Computed values

Zr2Fe2GeSi(010) slab (Pmma); r2SCAN; surface energy σ: 1.91 J m⁻²
Sc3InN2(10-10) slab (P6_3/mmc); r2SCAN; surface energy σ: 1.31 J m⁻²
Lu2MgZrN4(001) slab (I4/mmm); r2SCAN; surface energy σ: 1.32 J m⁻²
Hf7ZrO16(001) slab (I-4m2); r2SCAN; surface energy σ: 1.40 J m⁻²
Ta2FeRu3Al2(112) slab (P-4m2), ISPIN = 1; r2SCAN; surface energy σ: 2.99 J m⁻²
Li2HfZrCo2Si2(113) slab (P-4m2), ISPIN = 1; r2SCAN; surface energy σ: 1.92 J m⁻²
BaLaPd4Si4(001) slab (P4/mmm); r2SCAN; surface energy σ: 0.86 J m⁻²
NaSr3Mn4O12 (P-3m1), (01-11) surface; r2SCAN; surface energy σ: 0.99 J m⁻²
6H-perovskite Ba3InRu2O9(0001) slab; r2SCAN; surface energy σ: 0.97 J m⁻²
Y4RhSn4 (C2/m), (001) surface; r2SCAN; surface energy σ: 0.94 J m⁻²
VTc2Ge(111) slab (Fm-3m); r2SCAN+rVV10; surface energy σ: 3.15 J m⁻²
GaSi4C4N(31-1) slab (C2); r2SCAN (remark: may be polar); surface energy σ: 2.94 J m⁻²